rev-vdW-DF2 run on TiF4 adsorbed on clean cubic TaN(100) (distorted), adsorbed as the whole molecule, 0.65 per square nanometre (remark: the thin slab distorts; the surface is metastable, as it has a lower form) finished: length of the shortest adsorbate-to-surface Ti-N bond = 1.96 angstrom